First-principles data

C2SiSn (11-20) surface in P63mc, 5.0 Å thick layer | RPBE (remark: doubtful: it includes the strain energy of another functional's geometry) | surface energy σ: 1.59 J/m²
niccolite (AsNi), (11-20) facet, 7.2 Å thick layer | PET-OMAD-S (machine-learned potential) | surface energy σ: 1.10 J/m²
MgCu2O3 in Pmmn, (010) surface, 19.0 Å film | PET-OMat-S (machine-learned potential) | surface energy σ: 1.28 J/m²
Al2AsP (11-20) surface in R3m, 7.9 Å thick layer | PET-OMat-S+D3(BJ) (machine-learned potential) | surface energy σ: 1.03 J/m²
NbAs in I41md, (100) surface, 5.2 Å film | DFT (PBE) | surface energy σ: 2.27 J/m²
δ-NW (11-20) surface, 8.6 Å thick layer | r2SCAN meta-GGA | surface energy σ: 1.81 J/m²
CdMn3Te4 (10-10) surface in P-3m1, 3.7 Å thick layer | r2SCAN meta-GGA (remark: not the ground state; doubtful: it includes the strain energy of another functional's geometry) | surface energy σ: 0.46 J/m²
Bi2O2Se (101) surface in I4/mmm, 7.5 Å thick layer | DFT (PBE) | surface energy σ: 0.32 J/m²
CNZr2 (110) surface in P4/mmm, 13.8 Å thick layer | r2SCAN meta-GGA | surface energy σ: 1.60 J/m²
rock-salt ClCs (001) surface in Fm-3m, 3.5 Å thick layer | PET-OMat-S (machine-learned potential) | surface energy σ: 0.10 J/m²
AlAs2Ga (11-20) surface in P3m1, 4.0 Å thick layer | WC (remark: doubtful: it includes the strain energy of another functional's geometry) | surface energy σ: 0.62 J/m²
MnP-type PtSi (010) surface, 9.1 Å thick layer | PET-OMat-S (machine-learned potential) | surface energy σ: 1.39 J/m²
wurtzite MgO (10-10) surface in P63mc, 11.4 Å thick layer | LAK (remark: doubtful: it includes the strain energy of another functional's geometry) | surface energy σ: 1.52 J/m² [experiment: MgO (Fm-3m): surface energy 1.2 J/m² (single crystal, solid-vapour)]
InO3Sc (11-20) surface in R3c, 5.5 Å thick layer | r2SCAN meta-GGA | surface energy σ: 1.52 J/m²
Hf3Si2 in P4/mbm, (100) surface, 7.0 Å film | SevenNet-0 (machine-learned potential) | surface energy σ: 2.34 J/m²
mohite (Cu2S3Sn), (010) facet, 17.1 Å thick layer | PBE+U (remark: doubtful: it includes the strain energy of another functional's geometry) | surface energy σ: 0.42 J/m²